DFT results

Task: estimate the EV93 result for In4 Ti7 in R$\bar{3}$m.
Answer: magnetization M 0.20 μB per atom

Q: What does LDA give for Cu2 Ge2 U1 in I4/mmm?
A: The magnetization M is 0.49 μB per atom.
As measured, it has a saturation moment per atom of 0.176 μB.

Task: estimate the r²SCAN result for C6H6Cl6FeO9Ru2 in P-1.
Answer: magnetization M 0.13 μB per atom

Q: What does r²SCAN give for Mo3MnSn2C2 in P3m1?
A: The magnetization M is 0.34 μB per atom.

Task: estimate the PBEsol result for Fe5 Pb1 in P4/mmm (spin-polarized, FM).
Answer: magnetization M 2.05 μB per atom

Task: estimate the HSEsol result for Al4 Co2 Cu1 in C2/m.
Answer: magnetization M 0.41 μB per atom

Task: estimate the LDA result for FeAgO4 in I-4.
Answer: magnetization M 0.15 μB per atom

Task: estimate the HSE06 result for Na2LiTiCl6 in P-3m1.
Answer: magnetization M 0.10 μB per atom

Task: estimate the PBEsol result for Mn1 Ni15 in Pm$\bar{3}$m.
Answer: magnetization M 0.60 μB per atom

Q: What does PBEsol give for CoNi5 in P-62m (+2% biaxial strain in the (0001) plane)?
A: The magnetization M is 0.83 μB per atom.

Q: What does PBEsol give for Al6 Eu2 Mg1 Zn1 in C222 ((100) plane strained biaxially by +1.5%)?
A: The magnetization M is 1.40 μB per atom.

Q: What does LDA give for V2Re2STe7 in P3m1?
A: The magnetization M is 0.09 μB per atom.

Q: What does HSEsol give for TiCu2 in Cmcm?
A: The magnetization M is 0.45 μB per atom.

Task: estimate the r2SCAN+rVV10 result for Cu1 Mo1 P2 Se6 in C2/c.
Answer: magnetization M 0.30 μB per atom

Q: What does r²SCAN give for Fe1 Nb1 O6 Pb2 in Fm$\bar{3}$m (+1.6% axial strain in the [110] direction) (remark: not the ground state)?
A: The magnetization M is 0.50 μB per atom.

Q: What does PBEsol0 give for Er1 O8 Rb3 V2 in P$\bar{3}$m1 (remark: not the ground state)?
A: The magnetization M is 0.21 μB per atom.

Task: estimate the HSE06 result for La1 Ni6 Pt4 Y1 in Immm (spin-polarized, FM).
Answer: magnetization M 0.38 μB per atom

Task: estimate the vdW-DF-cx result for Fe1 I4 Li1 in P2/m (magnetic moments reversed on every other (010) plane).
Answer: magnetization M 0.00 μB per atom

Task: estimate the HSE06+D3 result for β-oxygen (O) (pressure: 1 GPa).
Answer: magnetization M 1.00 μB per atom

Q: What does PBEsol+SOC give for Ca3 Fe2 O9 Ru1 in P4/mmm (at the lattice parameters of Sr$_3$RuFe$_2$O$_9$)?
A: The magnetization M is 0.50 μB per atom.

Q: What does HSEsol give for Ba3 Cl2 O5 Tb2 in I4/mmm ((110) plane strained biaxially by -1.2%)?
A: The magnetization M is 1.00 μB per atom.

Task: estimate the HSE06 result for Cl2 Mn1 O2 Sn2 in C2/m (120-degree spiral spin configuration).
Answer: magnetization M 0.00 μB per atom

Task: estimate the HSE06 result for Cr1 Mn2 S6 Sn1 in R3.
Answer: magnetization M 1.20 μB per atom

Q: What does mBEEF give for Co1 Fe1 in R$\bar{3}$m?
A: The magnetization M is 2.21 μB per atom.
In the lab, Co1 Fe1 (CuZn type, Pm-3m) shows a saturation moment per atom of 2.35 μB (0 K, ordered state).